ωB97M-V//r2SCAN+rVV10 predicts that the reaction O-H* + O-SiH2(NHtBu)* → (O)2SiH2* + tBuNH2 (later ligand exchange; following O-H* + SiH2(NHtBu)2 → O-SiH2(NHtBu)* + tBuNH2; the grafted Si is bonded to one O of the surface) on a-InGaZnO4 surface, OH coverage 6.9 nm⁻² (1.16 nm² cell) (remark: r2SCAN+rVV10 missed its lab check on barriers; may be largely strain; one patch of a glass that a learned potential made; other bonds change too; the saddle covers only part of the step) has an overall barrier (largest rise from any state to a later one, desorption included) of 1.30 eV.

RPBE//r2SCAN+rVV10 predicts that the etch step *TiBr2 + *Br → TiBr3(g) (the Ti is an adatom, and takes Br from the terrace) on Ti(0001) with a terrace Br coverage of 0.8 nm⁻² (1.19 nm² cell) (remark: not checked against measurements; its electronic state is in doubt; other bonds change too; r2SCAN+rVV10's magnetism here may be an artefact; the open-shell product is less sure) has an overall barrier (largest rise from any state to a later one, desorption included) of 3.78 eV.

RPBE on rescaled rev-vdW-DF2 geometries gives B penetration into Al-terminated θ-CuAl2(001) (1.4 B atoms/nm², from its most stable site up to 2.15 Å deep to that 2.15 to 4.3 Å deep) (remark: not checked against measurements) an overall barrier (without zero-point energy) of 0.33 eV.

rev-vdW-DF2//r2SCAN+rVV10 predicts that the ligand transfer F* + Hhfac → hfac* + HF, which hands hfac to a top In atom (originally bonded to 6 F) on (01-12) InF3 surface (1.17 nm² cell) (remark: r2SCAN+rVV10 missed its lab check on barriers; the product has a lower form) has an overall barrier (largest rise from any state to a later one, desorption included) of 1.28 eV.

HSE06-D3(BJ)//r2SCAN+rVV10 with a ωB97M-V cluster correction gives the etch step (*Si)GeF3 + F(g) → *Si• + GeF4(g) (F• breaking the last Ge-Si back bond, from the Ge side; once the site has reacted with 2 F2; Ge in place of the reacting Si atom) on Si(100)-(2×1), with one F on each dimer atom (1.18 nm² cell) (remark: r2SCAN+rVV10 missed its lab check on barriers; its electronic state is in doubt; no saddle was found; semilocal DFT tends to lower or remove radicals' barriers) an overall barrier (largest rise from any state to a later one, desorption included) of 0.45 eV.

rev-vdW-DF2 gives inward diffusion of N at the Al/Ir-terminated IrAl(110) surface (2.0 N atoms/nm², from its most stable site on the surface to that up to 2.15 Å deep) (remark: not checked against measurements) an overall barrier (without zero-point energy) of 2.07 eV, a zero-point correction to the barrier of -0.01 eV and a rate prefactor (300 °C) of 4.4e+12 s⁻¹.

rev-vdW-DF2//r2SCAN+rVV10 gives the etch step (*O)3Si(CH3) + F(g) → (*O)3Si(CH2•) + HF(g) (F• taking H) on hydroxylated α-cristobalite SiO2(101) with 4.9 single silanols per nm² (1.63 nm² cell) (remark: r2SCAN+rVV10 missed its lab check on barriers; no saddle was found; semilocal DFT tends to lower or remove radicals' barriers) an overall barrier (largest rise from any state to a later one, desorption included) of 0.56 eV.

r2SCAN+rVV10 on rescaled rev-vdW-DF2 geometries predicts that inward diffusion of H at the Si-terminated MnP-type RhSi(011) surface (axes b < a < c, 1.3 H atoms/nm², from its most stable site up to 2.15 Å deep to that 2.15 to 4.3 Å deep) (remark: not checked against measurements) has an overall barrier (without zero-point energy) of 0.47 eV.

RPBE//r2SCAN+rVV10 gives the etch step *MoF3 + *F → MoF4(g) (the Mo is an adatom, and takes F from the terrace) on Mo(110) with a terrace F coverage of 3.6 nm⁻² (1.12 nm² cell) (remark: not checked against measurements; the open-shell product is less sure) an overall barrier (largest rise from any state to a later one, desorption included) of 2.55 eV.

RPBE on rescaled rev-vdW-DF2 geometries gives outward diffusion of H at the Nb(110) surface (1.6 H atoms/nm², from its most stable site up to 2.15 Å deep to that on the surface) an overall barrier (without zero-point energy) of 0.20 eV.

r2SCAN+rVV10 on rescaled rev-vdW-DF2 geometries gives carbon ingress at the Co/Si-terminated (110) face of CoSi2 (1.2 C atoms/nm², from its most stable site on the surface to that up to 2.15 Å deep) (remark: not checked against measurements; a lower route may have been missed) an overall barrier (without zero-point energy) of 0.93 eV.

rev-vdW-DF2//r2SCAN+rVV10 predicts that the etch step *Hf + *OH + HF(g) + HF(g) → *Hf-F + HF(g) + H2O(g) (HF turning OH into H2O, with a second HF as the proton's relay) on monoclinic HfO2(001) after amination, with 3.8 bridging NH2 and 3.8 bridging OH per nm² (1.06 nm² cell) (remark: not checked against measurements; no saddle was found; other bonds change too; the surface is metastable, as it has a lower form) has an overall barrier (largest rise from any state to a later one, desorption included) of 1.68 eV.